Computed values

| crystal | system | functional | remark | energy gain on capture of a free H atom (positive if bound) without change of the charge state +1 [eV] | energy gain on capture of a free H atom (positive if bound) without change of the charge state 0 [eV] |
|---|---|---|---|---|---|
| H-decorated V_O near the interface between Al2O3 and GaN(0001) | 4.8 Å into the amorphous Al2O3 from interface 1, the Ga face, (0001), of GaN against Al2O3 | HISS | one site in one model; not checked against measurements | 3.80 | 1.46 |